Simulation summary

## BaCaHf₂O₆ [P4/mmm], pressure: 3 GPa
PBE results
unit-cell parameter a: 5.839 Å
c-axis lattice parameter: 4.123 Å
D_calc: 7.447 g cm⁻³
average nearest-neighbor distance: 2.231 Å

## InGa₂AlO₆ [R3], -0.5% (0001) biaxial strain
PBE results
unit-cell parameter a: 5.118 Å
c-axis lattice parameter: 13.70 Å
D_calc: 6.048 g cm⁻³
average nearest-neighbor distance: 1.948 Å
minimum first-shell coordination distance d_min of O: 1.908 Å
distance from O to its farthest first-shell neighbor: 2.288 Å

## LaLuO₃ [P3m1]
PBE results
unit-cell parameter a: 3.764 Å
c-axis lattice parameter: 5.996 Å
D_calc: 8.168 g cm⁻³
distance from O to its farthest first-shell neighbor: 3.125 Å

## MgCdSn₂O₄ [P4mm]
r²SCAN+rVV10 results
unit-cell parameter a: 3.921 Å
c-axis lattice parameter: 7.738 Å
D_calc: 6.115 g cm⁻³
average nearest-neighbor distance: 2.134 Å